{"compound": "Sn2HgMgP4", "space_group": "I-4", "method": "the study of doping limits (r²SCAN+rVV10, against HSE06's band edges)", "n-type doping limit below the conduction-band bottom [eV]": -0.269, "p-type doping limit above the valence-band top [eV]": 0.61}
{"compound": "Mg3TeSe2", "space_group": "Cc", "method": "the study of doping limits (r²SCAN, against HSE06's band edges)", "n-type doping limit below the conduction-band bottom [eV]": -0.54, "p-type doping limit above the valence-band top [eV]": 0.39, "higher doping limit [eV]": 0.39}
{"compound": "strontium aluminate", "space_group": "P21", "method": "the study of doping limits (r²SCAN, against HSE06's band edges)", "n-type doping limit below the conduction-band bottom [eV]": -0.39, "p-type doping limit above the valence-band top [eV]": 1.13}
{"compound": "CaSrO2", "space_group": "R-3m", "method": "the study of doping limits (r²SCAN, against HSE06's band edges)", "n-type doping limit below the conduction-band bottom [eV]": -0.05, "p-type doping limit above the valence-band top [eV]": 0.11}
{"compound": "GaInCuAgTe4", "space_group": "I-4", "method": "the study of doping limits (r²SCAN+rVV10, against HSE06's band edges)", "n-type doping limit below the conduction-band bottom [eV]": 0.52, "p-type doping limit above the valence-band top [eV]": -0.23, "lower doping limit [eV]": -0.23}
{"compound": "HgBeSi2As4", "space_group": "I-4", "method": "the study of doping limits (r²SCAN, against HSE06's band edges)", "n-type doping limit below the conduction-band bottom [eV]": 0.692, "p-type doping limit above the valence-band top [eV]": 0.17}
{"compound": "Ba2NbN3", "space_group": "C2/c", "method": "the study of doping limits (r²SCAN, against HSE06's band edges)", "n-type doping limit below the conduction-band bottom [eV]": -0.46, "p-type doping limit above the valence-band top [eV]": 0.79, "lower doping limit [eV]": -0.46}
{"compound": "ZnMgS2", "space_group": "P-4m2", "method": "the study of doping limits (r²SCAN, against HSE06's band edges)", "n-type doping limit below the conduction-band bottom [eV]": 0.023, "p-type doping limit above the valence-band top [eV]": 0.19}
{"compound": "Cu2GeTeS2", "space_group": "Imm2", "method": "the study of doping limits (r²SCAN+rVV10, against HSE06's band edges)", "n-type doping limit below the conduction-band bottom [eV]": 0.22, "p-type doping limit above the valence-band top [eV]": -0.54}
{"compound": "Ba2SiS4", "space_group": "Pnma", "method": "the study of doping limits (r²SCAN, against HSE06's band edges)", "n-type doping limit below the conduction-band bottom [eV]": 1.43}
{"compound": "HgCu2GeSeS3", "space_group": "Cm", "method": "the study of doping limits (r²SCAN, against HSE06's band edges)", "n-type doping limit below the conduction-band bottom [eV]": 0.141, "p-type doping limit above the valence-band top [eV]": 0.17}
{"compound": "Ca2CdAs2", "space_group": "Cmc21", "method": "the study of doping limits (r²SCAN, against HSE06's band edges)", "n-type doping limit below the conduction-band bottom [eV]": 0.13, "p-type doping limit above the valence-band top [eV]": 0.08}
{"compound": "CdAg2SiTeSe3", "space_group": "Cm", "method": "the study of doping limits (r²SCAN, against HSE06's band edges)", "n-type doping limit below the conduction-band bottom [eV]": 0.38, "p-type doping limit above the valence-band top [eV]": 0.08, "higher doping limit [eV]": 0.38}
{"compound": "strontium orthoarsenate", "space_group": "R-3m", "method": "the study of doping limits (r²SCAN+rVV10, against HSE06's band edges)", "n-type doping limit below the conduction-band bottom [eV]": 1.39, "p-type doping limit above the valence-band top [eV]": 1.41, "lower doping limit [eV]": 1.39}
{"compound": "WPrBaKO6", "space_group": "F-43m", "method": "the study of doping limits (r²SCAN, against HSE06's band edges)", "n-type doping limit below the conduction-band bottom [eV]": 0.48, "p-type doping limit above the valence-band top [eV]": 2.29}
{"compound": "HgAg2SiSeS3", "space_group": "Pc", "method": "the study of doping limits (r²SCAN+rVV10, against HSE06's band edges)", "n-type doping limit below the conduction-band bottom [eV]": 0.77}